First-principles data

With HSE06, we obtain for a (111) slab of Ag₂CdSiTeS₃ [Cm] (outermost layer S, subsurface Si, from the bulk band edges) an ionisation energy of 5.77 eV. With r2SCAN, we obtain for a (311) slab of half-Heusler yttrium platinum antimonide (outermost layer Y, subsurface Sb, from the bulk band edges) an ionisation energy of 2.74 eV. Calculations on a (011̄8) slab of HgCdS₂ [R3m] (outermost layer CdS (out of HgCdS₂), subsurface HgCdS₂, from the bulk band edges) with HSE06 yield an ionisation energy of 6.56 eV. With r2SCAN, we obtain for the (100) surface of rutile MgF2 [P42/mnm] (ending in F over Mg, from the bulk band edges) an ionisation energy of 10.45 eV.